Computed values

MnKF₂Cl₂ (C2/m), neutral fluorine vacancy (VF), supercell of 24 atoms | PBEsol+DMFT (remark: not the ground state) | largest persistent d-electron local moment in the paramagnet 4.852 μ_B | largest instantaneous d-shell magnetic moment 4.867 μ_B
chalcopyrite MgGeAs₂, tantalum dopant on a germanium site (TaGe), 1 of 8 replaced | optB88-vdW | net spin magnetic moment per cell 1 μ_B | largest single-site spin moment (m_max) 0.445 μ_B
Zn₂Pt₂La (I4/mmm) | r2SCAN+D3(BJ)-ATM | ΔE_f -0.9 eV per atom
GdBiO3 (Cm), N substituting for O (site 4 of 4), 16.7% N | optB86b-vdW+U | net spin magnetic moment per cell 15 μ_B | largest single-site spin moment (m_max) 6.845 μ_B
Cd₃Mg₃S₄Te₂ (Cm) | r²SCAN | computed maximum gap around the Fermi energy 1.304 eV | computed energy of the lowest unoccupied state relative to the highest occupied state 1.304 eV
rutile MoO₂ (110) surface (P4₂/mnm), t_film = 3.5 Å | PBEsol | computed band gap E_g 0.0 eV
AlInAsSb (11-20) surface (R3m), t_film = 6.5 Å | HSE06 | mean nearest-neighbor separation 2.605 Å | slab thickness d between the centres of the outermost atoms 5.265 Å | shortest interatomic distance 2.456 Å
WMoZr₃ (Cmcm) | r²SCAN | density of states within about 0.4 eV of the Fermi energy 1.336 states/eV per atom | enthalpy of mixing ΔH_mix from the I4/mmm end members Zr₃W₂ and Zr₃Mo₂ 1.283 meV atom⁻¹
tetragonal SrCsCl₃ (100) surface, t_film = 7.8 Å | r²SCAN | surface formation energy 0.3 J/m^2
Mg2Cu3P (P63/mmc) | LDA | density of states within about 0.4 eV of the Fermi energy 0.234 states/eV per atom
Na₂KCs₃As₂ (C2/m) | HSE06 | computed band gap E_g 0.5 eV
LiBaP (P63/mmc), (11-20) surface, 11.2 Å film | PBEsol | surface formation energy 0.8 J/m^2